Relaxed structures from a DFT study of these cases:
- a Si vacancy with added 2 H near the interface of SiO2 on the polar faces of 4H-SiC
- a Si vacancy near the interface of SiO2 on the polar faces of 4H-SiC

They can include metastable forms and reference structures, such as a clean host or a free molecule. Learned potentials proposed many of the starting structures, and made any amorphous part.

A periodic cell (C91H10O63Si119, charge +3, net moment 1 μB), relaxed in r2SCAN:
283
Lattice="11.0972 0 0 -0.4268 11.089 0 -0.8096 0.6209 25.9901" pbc="T T T"
C 4.044 4.617 0.496
C 4.914 1.623 0.644
C 3.135 7.597 0.571
C 10.84 0.089 0.745
C 7.949 1.015 0.728
C 0.958 5.279 0.715
C 6.138 6.843 0.674
C 8.263 9.004 0.685
C 2.305 10.539 0.743
C 1.877 2.36 0.751
C 10.006 3.026 0.77
C 7.022 3.868 0.762
C 9.168 6.043 0.798
C 0.167 8.266 0.786
C 5.288 9.797 0.766
Si 3.612 2.882 1.229
Si 2.737 5.833 1.152
Si 6.586 2.154 1.333
Si 5.727 5.11 1.274
Si 7.838 7.298 1.329
Si 4.853 8.063 1.294
Si 1.88 8.795 1.316
Si 7.021 10.297 1.255
Si 4.02 11.023 1.346
Si 1.449 0.639 1.364
Si 0.596 3.556 1.368
Si 8.728 4.293 1.373
Si -0.239 6.563 1.419
Si 9.971 9.477 1.359
Si 9.624 1.34 1.482
C 2.747 5.824 3.114
C 6.591 2.129 3.227
C 3.616 2.88 3.16
C 5.726 5.091 3.183
C 7.87 7.296 3.22
C 4.868 8.05 3.193
C 1.901 8.783 3.215
C 9.997 9.5 3.248
C 7.029 10.289 3.182
C 4.03 11.016 3.232
C 1.465 0.647 3.252
C 9.6 1.365 3.322
C 0.617 3.589 3.254
C 8.733 4.333 3.253
C -0.226 6.55 3.279
Si 6.168 0.407 3.844
Si 3.181 1.159 3.842
Si 5.309 3.367 3.828
Si 2.339 4.108 3.807
Si 7.436 5.572 3.835
Si 4.446 6.321 3.803
Si 1.496 7.052 3.832
Si 6.585 8.548 3.812
Si 3.603 9.285 3.844
Si 0.209 1.874 3.906
Si 8.297 2.609 3.874
Si 10.443 4.822 3.875
Si 9.579 7.783 3.869
Si 0.617 10.004 3.862
Si 8.724 10.728 3.881
C 5.321 3.361 5.743
C 2.35 4.109 5.732
C 7.45 5.573 5.742
C 4.462 6.323 5.722
C 1.503 7.055 5.741
C 6.595 8.543 5.729
C 6.175 0.396 5.751
C 3.188 1.155 5.757
C 0.206 1.877 5.793
C 8.303 2.607 5.766
C 10.45 4.829 5.766
C 9.592 7.786 5.765
C 3.614 9.284 5.753
C 0.629 10.008 5.773
C 8.73 10.732 5.775
Si 5.738 5.092 6.346
Si 7.873 7.305 6.341
Si 1.488 0.649 6.39
Si 9.585 1.372 6.373
Si 6.594 2.116 6.365
Si 3.62 2.876 6.373
Si 0.649 3.609 6.367
Si 8.736 4.335 6.353
Si 2.773 5.828 6.369
Si -0.203 6.558 6.351
Si 4.891 8.047 6.352
Si 1.918 8.778 6.376
Si 10.018 9.51 6.383
Si 7.022 10.256 6.377
Si 4.042 11.008 6.373
C 8.749 4.329 8.25
C -0.186 6.563 8.246
C 7.883 7.308 8.242
C 1.49 0.654 8.3
C 9.588 1.367 8.266
C 6.597 2.108 8.268
C 3.629 2.874 8.292
C 0.663 3.611 8.264
C 5.745 5.096 8.252
C 2.783 5.832 8.29
C 4.905 8.049 8.268
C 1.927 8.781 8.29
C 10.026 9.514 8.291
C 7.028 10.259 8.293
C 4.045 11.008 8.287
Si 10.063 3.079 8.837
Si 7.009 3.839 8.83
Si 9.194 6.08 8.791
Si 7.885 0.895 8.913
Si 4.896 1.639 8.929
Si 1.929 2.384 8.918
Si 4.052 4.596 8.913
Si 1.083 5.328 8.899
Si 6.179 6.818 8.87
Si 3.215 7.557 8.921
Si 0.22 8.284 8.889
Si 8.311 9.026 8.884
Si 5.316 9.772 8.903
Si 2.344 10.511 8.911
Si -0.649 11.246 8.901
C 10.085 3.058 10.716
C 7.009 3.834 10.702
C 9.211 6.073 10.655
C 1.935 2.394 10.848
C 4.07 4.609 10.845
C 1.101 5.325 10.838
C 6.201 6.827 10.812
C 0.221 8.28 10.806
C 8.309 9.011 10.83
C 5.312 9.788 10.816
C 2.338 10.52 10.819
C -0.654 11.249 10.822
C 7.887 0.892 10.863
C 4.896 1.648 10.88
C 3.243 7.574 10.863
Si 8.767 4.308 11.078
Si 7.931 7.249 11.253
Si 1.485 0.665 11.42
Si 9.599 1.394 11.449
Si 5.798 5.088 11.384
Si -0.205 6.535 11.36
Si 1.93 8.799 11.429
Si 10.033 9.522 11.385
Si 6.997 10.243 11.444
Si 6.615 2.151 11.455
Si 3.626 2.902 11.504
Si 0.638 3.6 11.453
Si 2.816 5.853 11.477
Si 4.961 8.095 11.498
Si 4.028 11.005 11.477
C 8.798 4.269 12.815
O 8.147 7.026 13.05
C 1.461 0.668 13.299
C 5.881 5.141 13.291
C -0.236 6.499 13.304
C 1.905 8.807 13.318
C 9.973 9.499 13.306
C 6.625 2.194 13.424
C 0.605 3.61 13.438
C 2.871 5.913 13.407
C 6.912 10.211 13.356
C 4.006 11.017 13.416
C 9.573 1.399 13.488
C 3.612 2.95 13.493
C 5.114 8.209 13.516
Si 7.688 5.324 13.748
Si 9.614 7.736 13.678
Si 10.251 4.754 13.842
Si 8.368 2.835 13.887
Si 1.475 7.089 13.92
Si 0.624 10.029 13.918
Si 8.647 10.72 13.941
Si 6.129 0.46 13.991
Si 3.159 1.174 13.973
Si 0.219 1.859 14.024
Si 5.37 3.454 14.01
Si 4.678 6.413 13.988
Si 2.297 4.227 14.069
C 6.401 8.94 14.087
Si 3.584 9.273 14.075
C 8.76 4.473 15.152
O 9 7.74 15.269
H 1.23 7.175 15.359
O 8.426 10.277 15.538
O 6.065 0.375 15.617
O 2.942 1.056 15.607
O 5.56 3.705 15.639
O 4.921 6.262 15.613
Si 7.607 8.873 15.649
O 0.64 10.212 15.569
O 0.366 1.643 15.724
O 1.995 4.528 15.677
O 3.32 9.007 15.689
H 9.132 7.018 15.905
Si 1.535 0.549 16.234
H 8.699 4.545 16.238
Si 5.221 4.987 16.58
H -0.581 1.811 17.089
Si 2.4 5.199 17.106
O 2.412 6.819 17.107
O 7.645 8.324 17.145
Si 6.239 0.714 17.173
O 7.597 1.648 17.235
Si 3.068 8.309 17.15
O 3.885 4.653 17.419
O 4.979 1.556 17.729
O 1.637 0.508 17.834
O 6.268 5.354 17.751
O 4.54 8.191 17.801
O 10.133 1.798 18.025
O 6.019 10.406 17.976
O 2.119 9.21 18.11
O 1.492 4.619 18.312
Si 8.49 2.224 18.421
O 8.6 3.816 18.502
O 8.801 6.48 18.639
H -0.29 2.142 18.686
Si 8.063 7.932 18.696
Si 5.461 9.081 18.776
Si 1.488 10.434 18.974
Si 4.568 2.249 19.147
O 2.995 2.618 19.207
Si 5.831 5.09 19.344
O 5.482 3.523 19.444
O 6.606 8.089 19.366
Si 8.623 5.113 19.514
O 9.039 8.905 19.49
Si 1.897 3.719 19.617
O 0.048 10.221 19.622
O 8.125 1.448 19.752
H 4.762 5.961 19.811
O 0.476 2.98 20.039
O 4.626 9.565 20.031
O 7.187 5.263 20.222
O 2.429 10.836 20.231
O 4.981 1.183 20.268
O 9.789 4.84 20.579
Si 9.966 9.685 20.571
Si 3.978 10.846 20.743
O 2.43 4.601 20.87
Si -0.528 3.573 21.245
O 9.096 10.886 21.224
Si 8.61 1.126 21.286
O 9.544 2.409 21.638
O 1.001 6.627 21.678
O -0.511 8.785 21.75
O 7.298 0.97 22.203
Si 1.642 5.222 22.167
O 4.468 10.743 22.266
O 0.422 4.138 22.422
Si 0.103 7.583 22.639
Si 5.598 11.556 23.118
O 9.928 6.713 23.157
O 2.486 5.528 23.5
O 5.229 1.613 23.877
O 1.074 8.015 23.869
O 8.834 4.419 24.08
O 4.021 3.691 24.191
O 3.891 8.136 24.222
O 9.751 1.996 24.276
O 5.054 5.963 24.291
O 6.644 8.235 24.252
O 2.394 10.112 24.317
O 8.695 10.348 24.307
O 6.156 10.646 24.3
O -0.012 11.198 24.308
O 2.603 1.564 24.35
Si 9.569 5.844 24.467
Si 3.645 5.171 24.602
Si 2.39 8.542 24.692
Si 4.036 2.211 24.761
Si 5.288 7.493 24.792
Si 7.303 9.645 24.823
Si 1.486 11.299 24.891
Si 9.623 11.595 24.87
Si 8.797 3.085 25.035
O 7.453 2.099 25.32
O -0.099 5.679 25.265
O 8.521 6.733 25.335
H 0.991 2.993 25.645
H 6.247 4.476 25.656
H -0.663 8.837 25.68
H 4.442 10.435 25.663

A periodic cell (C91H10O63Si119, charge +3, net moment 1 μB), relaxed in r2SCAN:
283
Lattice="11.0972 0 0 -0.4268 11.089 0 -0.8096 0.6209 25.9901" pbc="T T T"
C 4.063 4.633 0.5
C 4.931 1.631 0.637
C 3.159 7.626 0.601
C 7.952 1.042 0.732
C 0.968 5.302 0.718
C 6.152 6.867 0.692
C 8.273 9.03 0.7
C 2.312 10.563 0.746
C 10.846 0.116 0.753
C 1.883 2.385 0.753
C 10.007 3.053 0.771
C 7.029 3.893 0.775
C 9.178 6.068 0.808
C 0.177 8.292 0.793
C 5.298 9.818 0.775
Si 3.623 2.898 1.226
Si 2.75 5.855 1.155
Si 6.591 2.179 1.344
Si 5.737 5.134 1.292
Si 7.848 7.324 1.346
Si 4.869 8.088 1.319
Si 1.889 8.821 1.328
Si 7.026 10.324 1.264
Si 1.455 0.665 1.37
Si 0.601 3.581 1.372
Si 8.732 4.32 1.385
Si -0.229 6.588 1.425
Si 9.98 9.503 1.371
Si 4.028 11.044 1.354
Si 9.627 1.368 1.486
C 2.747 5.852 3.117
C 6.588 2.159 3.235
C 3.616 2.906 3.159
C 5.724 5.12 3.195
C 7.871 7.326 3.232
C 4.871 8.079 3.209
C 1.9 8.813 3.224
C 7.028 10.319 3.189
C 4.029 11.044 3.237
C 1.463 0.677 3.255
C 9.596 1.396 3.325
C 0.614 3.618 3.256
C 8.732 4.363 3.261
C -0.226 6.58 3.284
C 9.996 9.53 3.256
Si 3.179 1.189 3.847
Si 5.305 3.396 3.836
Si 2.336 4.136 3.809
Si 7.434 5.602 3.848
Si 4.443 6.35 3.814
Si 1.493 7.081 3.839
Si 6.585 8.579 3.826
Si 6.165 0.438 3.852
Si 0.205 1.905 3.911
Si 8.293 2.641 3.882
Si 10.441 4.853 3.883
Si 9.578 7.813 3.879
Si 3.601 9.315 3.854
Si 0.615 10.035 3.87
Si 8.721 10.759 3.889
C 5.308 3.396 5.748
C 2.338 4.142 5.734
C 7.438 5.609 5.75
C 4.449 6.357 5.73
C 1.49 7.089 5.746
C 6.586 8.578 5.737
C 6.165 0.432 5.756
C 3.178 1.19 5.759
C 0.194 1.914 5.796
C 8.292 2.645 5.771
C 10.439 4.864 5.771
C 9.582 7.821 5.772
C 3.603 9.318 5.759
C 0.617 10.044 5.776
C 8.72 10.769 5.779
Si 1.475 0.686 6.394
Si 9.573 1.41 6.378
Si 6.581 2.153 6.37
Si 3.607 2.912 6.378
Si 0.636 3.646 6.375
Si 8.724 4.374 6.364
Si 5.725 5.128 6.354
Si 2.758 5.861 6.375
Si -0.217 6.593 6.361
Si 7.862 7.341 6.351
Si 4.88 8.081 6.36
Si 1.904 8.814 6.38
Si 10.005 9.547 6.39
Si 7.011 10.292 6.384
Si 4.029 11.044 6.377
C 7.864 7.348 8.247
C 1.47 0.696 8.298
C 9.569 1.411 8.266
C 6.577 2.15 8.27
C 3.607 2.915 8.294
C 0.641 3.654 8.271
C 8.729 4.374 8.259
C 5.724 5.137 8.258
C 2.756 5.868 8.295
C -0.211 6.602 8.253
C 4.884 8.086 8.273
C 1.904 8.821 8.288
C 10.005 9.555 8.294
C 7.01 10.298 8.295
C 4.024 11.048 8.287
Si 10.039 3.124 8.845
Si 6.989 3.882 8.836
Si 9.17 6.127 8.812
Si 7.866 0.937 8.913
Si 4.875 1.68 8.927
Si 1.905 2.427 8.922
Si 4.029 4.638 8.918
Si 1.053 5.372 8.917
Si 6.163 6.858 8.879
Si 3.187 7.594 8.916
Si 0.196 8.322 8.894
Si 8.29 9.064 8.894
Si 5.297 9.813 8.903
Si 2.321 10.552 8.908
Si -0.671 11.29 8.902
C 10.052 3.11 10.722
C 6.981 3.883 10.706
C 9.176 6.129 10.679
C 1.902 2.442 10.85
C 6.177 6.871 10.819
C 3.199 7.611 10.846
C 0.189 8.321 10.801
C 8.283 9.053 10.834
C 5.286 9.828 10.812
C 2.307 10.564 10.813
C -0.682 11.298 10.813
C 7.861 0.938 10.854
C 4.869 1.693 10.872
C 4.038 4.655 10.851
C 1.055 5.379 10.865
Si 8.737 4.363 11.096
Si 7.902 7.301 11.305
Si 1.453 0.712 11.415
Si 9.571 1.443 11.446
Si 6.59 2.197 11.444
Si 5.769 5.135 11.392
Si -0.255 6.6 11.413
Si 1.889 8.839 11.412
Si 10.01 9.565 11.384
Si 6.979 10.288 11.439
Si 3.596 2.945 11.496
Si 0.601 3.649 11.464
Si 2.776 5.897 11.48
Si 4.909 8.124 11.464
Si 3.999 11.048 11.459
C 8.763 4.336 12.831
O 8.086 7.072 13.112
C 1.432 0.72 13.3
C 5.847 5.186 13.305
C 1.852 8.851 13.298
C 9.962 9.569 13.261
C 6.595 2.239 13.397
C 2.824 5.956 13.42
C -0.309 6.584 13.369
C 5.004 8.243 13.435
C 6.879 10.245 13.351
C 3.971 11.061 13.398
C 9.534 1.457 13.47
C 3.58 2.991 13.484
C 0.563 3.66 13.454
Si 7.663 5.405 13.77
Si 6.112 0.496 13.946
Si 8.333 2.895 13.885
Si 10.207 4.823 13.875
Si 1.419 7.141 13.926
Si 9.52 7.852 13.886
C 6.266 8.967 13.942
Si 0.58 10.077 13.888
Si 8.64 10.77 13.915
Si 3.13 1.218 13.964
Si 0.179 1.903 14.019
Si 5.342 3.487 13.978
Si 4.632 6.451 13.97
Si 3.526 9.314 13.998
Si 2.261 4.261 14.06
C 8.716 4.506 15.168
O 6.752 8.525 15.191
H 1.237 7.256 15.377
O 8.627 10.386 15.53
O 6.048 0.447 15.569
O 2.924 1.088 15.606
O 5.53 3.702 15.618
O 4.884 6.295 15.64
O 3.302 9.011 15.645
O 0.649 10.217 15.555
O 0.345 1.651 15.736
O 1.99 4.528 15.686
Si 8.337 8.779 15.706
Si 1.526 0.553 16.221
H 8.665 4.588 16.252
Si 5.217 4.967 16.562
H 5.104 7.656 16.895
H -0.549 1.794 16.992
Si 2.971 8.301 17.047
Si 6.285 0.754 17.102
Si 2.399 5.157 17.117
O 2.433 6.792 17.136
O 7.624 1.685 17.23
O 8.624 8.426 17.231
O 3.895 4.645 17.43
O 4.628 8.167 17.603
O 5.009 1.52 17.727
O 6.278 5.341 17.725
O 1.646 0.459 17.83
O 6.141 10.405 17.831
O 10.171 1.771 17.956
O 2.203 9.186 18.121
O 1.515 4.58 18.337
Si 8.555 2.162 18.432
H -0.245 2.088 18.607
O 8.647 3.741 18.609
Si 5.651 9.109 18.632
O 8.972 6.365 18.721
Si 8.396 7.868 18.724
O 6.783 8.034 18.958
Si 1.506 10.4 18.974
Si 4.606 2.213 19.144
O 3.032 2.579 19.227
Si 5.878 5.059 19.326
O 5.519 3.491 19.436
Si 1.928 3.68 19.643
Si 8.685 5.043 19.599
O 0.072 10.114 19.611
O 8.232 1.308 19.733
H 4.812 5.944 19.785
O 4.72 9.499 19.842
O 9.079 8.693 19.895
O 0.514 2.941 20.074
O 5.03 1.116 20.238
O 7.213 5.253 20.222
O 2.5 10.736 20.21
O 9.817 4.791 20.697
Si 10.085 9.642 20.722
Si 4.067 10.75 20.667
O 2.469 4.57 20.884
Si 8.673 1.067 21.299
Si -0.478 3.514 21.299
O 9.219 10.87 21.311
O 9.568 2.366 21.657
O 1.041 6.579 21.731
O -0.271 8.867 21.907
O 7.332 0.911 22.174
Si 1.686 5.169 22.198
O 4.599 10.583 22.166
O 0.488 4.068 22.468
Si 0.195 7.555 22.72
Si 5.623 11.493 23.076
O 9.96 6.743 23.176
O 2.543 5.465 23.517
O 5.161 1.527 23.765
O 1.158 7.927 23.963
O 8.834 4.444 24.076
O 4.162 3.694 24.22
O 3.936 8.191 24.247
O 9.727 2.017 24.288
O 5.083 5.998 24.298
O 6.674 8.253 24.266
O 2.378 10.127 24.309
O 8.711 10.367 24.319
O 6.173 10.659 24.313
O -0.007 11.245 24.31
O 2.606 1.601 24.358
Si 9.574 5.863 24.477
Si 3.707 5.161 24.623
Si 4.07 2.198 24.744
Si 2.438 8.568 24.739
Si 5.318 7.52 24.815
Si 7.325 9.662 24.843
Si 1.491 11.329 24.895
Si 9.627 11.623 24.883
Si 8.779 3.115 25.04
O 7.415 2.148 25.317
O -0.097 5.682 25.273
O 8.53 6.753 25.344
H 0.992 3.017 25.647
H 6.253 4.503 25.671
H -0.656 8.867 25.687
H 4.451 10.452 25.673

A periodic cell (C91H10O63Si119, charge +4), relaxed in r2SCAN:
283
Lattice="11.0972 0 0 -0.4268 11.089 0 -0.8096 0.6209 25.9901" pbc="T T T"
C 4.046 4.619 0.494
C 4.914 1.625 0.641
C 3.14 7.6 0.573
C 10.841 0.092 0.741
C 7.949 1.017 0.724
C 1.877 2.364 0.748
C 0.959 5.281 0.71
C 6.141 6.846 0.673
C 8.265 9.006 0.685
C 2.305 10.541 0.739
C 10.005 3.028 0.766
C 7.023 3.87 0.759
C 9.17 6.045 0.796
C 0.169 8.269 0.784
C 5.289 9.799 0.765
Si 2.739 5.836 1.146
Si 3.612 2.885 1.223
Si 7.021 10.3 1.249
Si 6.585 2.157 1.327
Si 5.728 5.113 1.27
Si 7.839 7.301 1.326
Si 4.855 8.065 1.292
Si 1.882 8.798 1.312
Si 4.02 11.026 1.341
Si 1.449 0.642 1.358
Si 0.596 3.559 1.363
Si 8.728 4.296 1.369
Si -0.237 6.567 1.415
Si 9.972 9.48 1.355
Si 9.624 1.343 1.476
C 2.746 5.828 3.112
C 1.464 0.65 3.248
C 6.591 2.133 3.224
C 3.615 2.884 3.157
C 5.726 5.094 3.182
C 7.87 7.299 3.22
C 4.869 8.053 3.193
C 1.901 8.787 3.213
C 9.997 9.503 3.246
C 7.029 10.292 3.179
C 4.029 11.02 3.23
C 9.6 1.369 3.319
C 0.616 3.592 3.251
C 8.733 4.336 3.251
C -0.226 6.553 3.277
Si 6.168 0.411 3.837
Si 3.18 1.163 3.834
Si 5.308 3.37 3.821
Si 2.338 4.112 3.8
Si 7.436 5.575 3.83
Si 4.446 6.323 3.796
Si 1.495 7.056 3.826
Si 6.586 8.552 3.806
Si 3.602 9.289 3.837
Si 0.208 1.878 3.899
Si 8.296 2.613 3.867
Si 10.443 4.826 3.87
Si 9.578 7.786 3.863
Si 0.617 10.008 3.855
Si 8.724 10.732 3.874
C 6.174 0.401 5.747
C 5.319 3.365 5.741
C 2.348 4.113 5.73
C 7.448 5.577 5.741
C 4.46 6.326 5.72
C 1.5 7.059 5.739
C 6.594 8.547 5.726
C 3.186 1.16 5.753
C 0.204 1.882 5.79
C 8.302 2.612 5.764
C 10.448 4.833 5.765
C 9.59 7.79 5.765
C 3.612 9.288 5.75
C 0.627 10.013 5.77
C 8.729 10.737 5.772
Si 8.735 4.34 6.348
Si 5.736 5.095 6.338
Si -0.205 6.562 6.345
Si 7.871 7.31 6.333
Si 4.889 8.05 6.34
Si 1.485 0.654 6.381
Si 9.584 1.377 6.364
Si 6.592 2.121 6.356
Si 3.617 2.881 6.364
Si 0.647 3.614 6.36
Si 2.771 5.831 6.36
Si 1.915 8.782 6.367
Si 10.017 9.515 6.373
Si 7.021 10.261 6.365
Si 4.038 11.014 6.361
C -0.19 6.567 8.247
C 7.881 7.313 8.244
C 1.487 0.659 8.297
C 9.586 1.372 8.264
C 6.594 2.113 8.266
C 3.626 2.879 8.29
C 0.66 3.616 8.263
C 8.746 4.334 8.252
C 5.742 5.1 8.251
C 2.779 5.836 8.288
C 4.901 8.053 8.263
C 1.923 8.786 8.287
C 10.024 9.52 8.29
C 7.025 10.265 8.288
C 4.039 11.015 8.28
Si 10.06 3.084 8.833
Si 7.007 3.844 8.825
Si 9.191 6.084 8.788
Si 7.884 0.902 8.898
Si 4.893 1.645 8.917
Si 1.926 2.389 8.911
Si 4.049 4.6 8.905
Si 1.08 5.332 8.894
Si 6.175 6.821 8.856
Si 3.209 7.56 8.906
Si 0.216 8.288 8.882
Si 8.31 9.033 8.869
Si 5.31 9.779 8.878
Si 2.34 10.516 8.899
Si -0.652 11.252 8.892
C 10.082 3.063 10.717
C 7.006 3.839 10.704
C 9.206 6.08 10.661
C 1.932 2.399 10.846
C 4.066 4.613 10.845
C 1.099 5.33 10.841
C 6.194 6.832 10.813
C 0.216 8.285 10.807
C 8.305 9.021 10.83
C 5.301 9.798 10.798
C 2.334 10.525 10.814
C -0.657 11.254 10.82
C 7.884 0.896 10.861
C 4.893 1.654 10.878
C 3.237 7.578 10.858
Si 8.763 4.312 11.078
Si 7.926 7.256 11.246
Si 1.482 0.672 11.412
Si 9.598 1.398 11.442
Si 6.611 2.154 11.444
Si 0.636 3.604 11.45
Si 5.793 5.089 11.38
Si -0.207 6.54 11.357
Si 4.95 8.105 11.449
Si 1.926 8.804 11.416
Si 10.032 9.53 11.376
Si 6.984 10.25 11.397
Si 3.622 2.907 11.497
Si 2.814 5.856 11.474
Si 4.02 11.014 11.456
C 8.795 4.273 12.818
O 8.132 7.052 13.064
C 1.462 0.67 13.294
C 5.881 5.142 13.291
C -0.238 6.502 13.309
C 1.909 8.806 13.312
C 9.973 9.503 13.307
C 6.914 10.146 13.34
C 6.631 2.182 13.428
C 0.604 3.612 13.438
C 2.877 5.921 13.413
C 4.009 11.015 13.411
C 9.57 1.397 13.492
C 3.612 2.951 13.494
C 5.17 8.218 13.506
Si 9.616 7.738 13.674
Si 10.25 4.754 13.847
Si 7.688 5.322 13.759
Si 8.375 2.838 13.896
Si 1.475 7.088 13.926
Si 0.627 10.037 13.918
Si 6.098 0.479 14.014
Si 3.149 1.182 13.973
Si 0.222 1.862 14.028
Si 5.365 3.453 14.018
Si 4.68 6.402 14.008
C 6.367 8.962 14.008
Si 8.664 10.723 13.952
Si 2.295 4.229 14.074
Si 3.555 9.3 14.084
C 8.76 4.468 15.159
O 8.987 7.744 15.271
H 1.232 7.187 15.365
O 8.423 10.293 15.546
O 2.949 1.04 15.604
O 5.565 3.707 15.641
O 4.939 6.266 15.623
O 0.643 10.21 15.567
O 5.66 11.422 15.627
O 0.376 1.643 15.721
O 1.989 4.529 15.677
Si 7.656 8.876 15.717
O 3.337 8.985 15.68
H 9.168 7.057 15.937
Si 1.537 0.548 16.241
H 8.699 4.535 16.246
Si 5.227 4.984 16.596
H -0.575 1.827 17.147
Si 2.396 5.19 17.113
O 2.412 6.811 17.102
Si 6.251 0.696 17.194
O 7.609 1.625 17.245
Si 3.071 8.296 17.159
O 7.716 8.347 17.204
O 3.883 4.646 17.413
O 4.984 1.538 17.723
O 1.638 0.501 17.837
O 6.269 5.352 17.765
O 4.548 8.18 17.791
O 6.028 10.379 17.979
O 10.142 1.795 18.073
O 2.125 9.212 18.098
O 1.489 4.607 18.313
Si 8.489 2.208 18.445
O 8.588 3.801 18.517
H -0.29 2.159 18.745
O 8.802 6.463 18.662
Si 8.072 7.913 18.764
Si 5.456 9.061 18.789
Si 1.482 10.424 18.979
Si 4.567 2.233 19.145
O 2.996 2.61 19.198
O 5.489 3.502 19.432
Si 5.833 5.073 19.361
O 6.592 8.061 19.377
Si 8.624 5.095 19.535
Si 1.897 3.708 19.622
O 9.025 8.874 19.585
O 0.036 10.192 19.602
O 8.116 1.423 19.766
H 4.755 5.934 19.825
O 0.475 2.967 20.042
O 4.606 9.549 20.027
O 7.186 5.246 20.24
O 2.417 10.823 20.239
O 4.976 1.162 20.26
O 9.799 4.833 20.587
Si 9.984 9.685 20.611
Si 3.968 10.832 20.751
O 2.433 4.593 20.867
O 9.124 10.899 21.247
Si 8.611 1.12 21.304
Si -0.523 3.566 21.258
O 9.535 2.413 21.639
O 1.005 6.621 21.681
O -0.466 8.809 21.785
O 7.297 0.957 22.211
Si 1.649 5.218 22.169
O 4.469 10.73 22.267
O 0.434 4.128 22.427
Si 0.12 7.578 22.654
Si 5.595 11.547 23.124
O 9.933 6.716 23.155
O 2.497 5.526 23.497
O 5.224 1.607 23.873
O 1.088 7.995 23.887
O 8.834 4.421 24.075
O 4.031 3.692 24.189
O 3.9 8.143 24.223
O 2.6 1.567 24.347
O 9.748 1.998 24.272
O 5.061 5.965 24.29
O 6.652 8.233 24.25
O 2.393 10.112 24.313
O 8.694 10.35 24.303
O 6.151 10.64 24.309
O -0.013 11.199 24.305
Si 9.569 5.845 24.464
Si 3.654 5.172 24.6
Si 2.401 8.544 24.696
Si 4.035 2.211 24.757
Si 5.295 7.494 24.789
Si 7.307 9.643 24.823
Si 1.486 11.3 24.886
Si 9.623 11.597 24.865
Si 8.795 3.088 25.03
O 7.451 2.101 25.317
O -0.099 5.678 25.263
O 8.524 6.735 25.334
H 0.991 2.996 25.641
H 6.248 4.48 25.654
H -0.662 8.841 25.678
H 4.442 10.436 25.662
